Simulation summary

| Compound | Symmetry | System | Theory | Remark | Highest Γ-point phonon frequency [cm⁻¹] |
|---|---|---|---|---|---|
| Pt6InBi | #123 | - | PET-MAD-S 1.6 (machine-learned potential) | without LO-TO splitting | 169 |
| CaMg2Bi2 | #164 | (0001) biaxial strain, ε = +0.5% | DFT (PBEsol) | without LO-TO splitting | 232 |
| trigonal magnesium arsenide | - | - | DFT (PBEsol) | without LO-TO splitting | 284 |
| SiSn | #51 | - | r2SCAN meta-GGA | without LO-TO splitting | 405 |
| BaIn2 | #129 | -4.5% axial strain along [110] at fixed cross-section | PET-OMAD-S (machine-learned potential) | without LO-TO splitting | 138 |
| Ni2ZnGe | Fm-3m | at 3 GPa | DFT (PBEsol) | without LO-TO splitting | 229 |
| Ti3Mo3C2P4 | #164 | - | PET-OMAD-S (machine-learned potential) | without LO-TO splitting | 567 |
| MoRu | #187 | (0001) biaxial strain, ε = -2.4% | DFT (PBE) | without LO-TO splitting | 150 |